Simulation summary

Crystal & Symmetry & System & Functional & Remark & Result \\
\hline
bixbyite diindium trioxide & #206 & O interstitial next to a W-on-In substitution, In site (6 × O, 2.13–2.23 Å), q = +1 & r²SCAN & - & Bader charge of one O atom 0.9 Å from the defect center -1.09 e; q_Bader(O) averaged over 2 atoms 2.0 Å from the defect center -1.19 e; Bader charge of one O atom 2.1 Å from the defect center -1.22 e; Bader charge of one O atom 2.3 Å from the defect center -1.26 e; Bader charge of one O atom 2.9 Å from the defect center -1.25 e; q_Bader(In) averaged over 2 atoms 2.9 Å from the defect center 1.96 e \\
(101)-oriented α-cristobalite SiO₂ with a single-silanol surface concentration of 4.9 × 10¹⁴ cm⁻² & - & O atom (in C8H13HfO; bonded to C and Hf; accepting an H bond from O) of the adsorbed product of the step O-H* + Hf(MeCp)2Me(OMe) → O-Hf(MeCp)Me(OMe)* + MeCpH, 0.61 nm⁻² coverage & r2SCAN on r2SCAN+rVV10 geometries & the product may have lower forms & ground-state partial charge on O from Bader analysis -1.21 e; atoms-in-molecules (AIM) charge on O with the core vacancy present and its charge counted -0.70 e; core-hole-induced increase in the adsorbate's Bader electron count (overestimates CT) 0.13 \\
bare (1̄11) surface of monoclinic ZrO₂ & - & surface O atom (bonded to 3 Zr, and to Hf of the adsorbate; 0.5 Å below the adsorbate-free surface's top heavy atom) beside the adsorbed product of the step Hf(NEtMe)4 → Hf(NEtMe)3* + NEtMe*, 0.75 nm⁻² coverage & r2SCAN on r2SCAN+rVV10 geometries & the product may have lower forms & ground-state partial charge on O from Bader analysis -1.37 e; atoms-in-molecules (AIM) charge on O with the core vacancy present and its charge counted -0.84 e \\
Mo(110)-(2×1)-O (θ = 1/2, 3-fold hollow sites) & - & surface O atom (bonded to 3 Mo, and to Hf of the adsorbate; 0.2 Å above the adsorbate-free surface's top heavy atom; one of 2 alike) beside intact adsorbed HfCp(NMe2)3, 0.89 nm⁻² coverage & r2SCAN on r2SCAN+rVV10 geometries & at best metastable, as a reacted form is lower & ground-state partial charge on O from Bader analysis -1.19 e; atoms-in-molecules (AIM) charge on O with the core vacancy present and its charge counted -0.80 e \\
gaseous sulfuryl chloride (SO2Cl2) & - & O atom (bonded to S; one of 2 alike), molecule in isolation & r2SCAN on r2SCAN+rVV10 geometries & - & ground-state partial charge on O from Bader analysis -1.23 e; atoms-in-molecules (AIM) charge on O with the core vacancy present and its charge counted -0.69 e \\
beta-gallium sesquioxide & #12 & P-on-O substitution, charge +1, on the O site with 3 Ga at 1.84 to 1.94 Å, atom: O with 1 P at 1.74 Å and 2 Ga at 2.00 Å, 1.7 Å from the defect & r²SCAN & - & ground-state q_Bader(O) -1.39 e; change in O Bader charge relative to the perfect crystal -0.09 e \\
tetragonal tin(II) oxide & - & H at an interstitial site next to H at an interstitial site, in the q = +2 charge state & r²SCAN & - & Bader charge of one O atom 0.8 Å from the defect center -1.32 e; Bader charge of one Sn atom 2.0 Å from the defect center 1.33 e; Bader charge of one O atom 2.0 Å from the defect center -1.34 e; Bader charge of one Sn atom 2.1 Å from the defect center 1.32 e; Bader charge of one O atom 2.3 Å from the defect center -1.31 e; Bader charge of one Sn atom 2.8 Å from the defect center 1.33 e \\
OH-terminated m-HfO₂(1̄11) (terminal OH: 2.3 nm⁻², bridging OH: 2.3 nm⁻²) & - & O atom (in C2H3O2; bonded to C, and to Hf of the surface; one of 2 alike) of reacted acetic acid (split into C2H3O2 (on Hf) and H (on O)), 0.76 nm⁻² coverage & r2SCAN on r2SCAN+rVV10 geometries & other products may be lower & ground-state partial charge on O from Bader analysis -1.25 e; atoms-in-molecules (AIM) charge on O with the core vacancy present and its charge counted -0.73 e; core-hole-induced increase in the adsorbate's Bader electron count (overestimates CT) 0.19 \\
sapphire (aluminum(III) oxide) & - & C-on-O substitution, charge -2, atom: O with 3 Al at 1.77 to 1.85 Å, 2.1 Å from the defect & r²SCAN & - & ground-state q_Bader(O) -1.65 e; change in O Bader charge relative to the perfect crystal 0.02 e \\
metal–insulator–metal stack of o-Hf₀.₅Zr₀.₅O₂ and two W(001) contacts, enriched in oxygen by 6.0 atoms per nm² & - & O atom (bonded to 2 Hf at 2.13 to 2.18 Å and 2 Zr at 2.25 to 2.30 Å; 4.1 Å into the orthorhombic Hf0.5Zr0.5O2 from the electrode's outer plane that the polarization points towards) in a stack & r²SCAN & one small model of the interface; the stack has a lower, rebuilt form & Bader partial charge q of oxygen (ground state) -1.36 e; electron gain Δn at the core-hole site (bands within ~1 eV of E_F) 0.00 \\
B4 zinc monoxide & - & Ag-on-Zn substitution, charge -1, atom: O with 3 Zn at 1.91 to 1.92 Å and 1 Ag at 2.30 Å, 2.3 Å from the defect & r²SCAN & - & ground-state q_Bader(O) -1.24 e; change in O Bader charge relative to the perfect crystal 0.03 e \\
NiAl (nickel monoaluminide) & #221 & O at an interstitial site, a further low-energy position, O adjacent to 3 Al and 2 Ni, 1.47 Å off the closest undisplaced Ni site & r²SCAN & - & Bader charge on O -1.63 e; O Bader volume 9.9 Å3 \\
HfZrO₄ (hafnium zirconate) & #7 & O interstitial next to H at an interstitial site, polar orthorhombic, layer-by-layer Hf/Zr ordering on (001), defect charge +1, O site (nearest neighbors: 2 Zr at 2.04–2.16 Å, 1 Hf at 2.13 Å) & r²SCAN & - & Bader charge of one O atom 3.3 Å from the defect center -1.34 e; Bader charge of one O atom 3.7 Å from the defect center -1.32 e; Bader charge of one O atom 3.8 Å from the defect center -1.35 e; Bader charge of one Zr atom 4.0 Å from the defect center 2.67 e; Bader charge of one O atom 4.7 Å from the defect center -1.34 e; Bader charge of one O atom 4.9 Å from the defect center -1.33 e \\
cassiterite (tin(IV) oxide) & - & Mo-on-Sn substitution, in the q = +2 charge state & r²SCAN & - & q_Bader(O) averaged over 4 atoms 1.9 Å from the defect center -1.15 e; q_Bader(O) averaged over 2 atoms 2.0 Å from the defect center -1.18 e; q_Bader(Sn) averaged over 2 atoms 3.2 Å from the defect center 2.57 e; q_Bader(O) averaged over 4 atoms 3.6 Å from the defect center -1.27 e; q_Bader(Sn) averaged over 3 atoms 3.7 Å from the defect center 2.58 e \\
O-precovered Ru(0001) (0.25 ML, hcp sites, 2×2) & - & surface O atom (bonded to 3 Ru, and to Si of the adsorbate; 0.2 Å above the adsorbate-free surface's top heavy atom) beside reacted SiH(NMe2)3 (split into C6H18N3Si (on O) and H (on Ru)), 0.99 nm⁻² coverage & r2SCAN on r2SCAN+rVV10 geometries & other products may be lower & ground-state partial charge on O from Bader analysis -1.33 e; atoms-in-molecules (AIM) charge on O with the core vacancy present and its charge counted -0.88 e \\
OH-terminated amorphous InGaZnO₄ (6.9 OH nm⁻²) & - & O atom (in CO2; bonded to C, and to 2 Zn of the surface) of reacted CO2 (turned into CHO3 (with OH from the slab, on In and Zn)), 0.86 nm⁻² coverage & r2SCAN on r2SCAN+rVV10 geometries & one small patch, and a learned potential made the glass; the surface is metastable, as it has a lower form; other products may be lower & ground-state partial charge on O from Bader analysis -1.27 e; atoms-in-molecules (AIM) charge on O with the core vacancy present and its charge counted -0.74 e; core-hole-induced increase in the adsorbate's Bader electron count (overestimates CT) 0.37 \\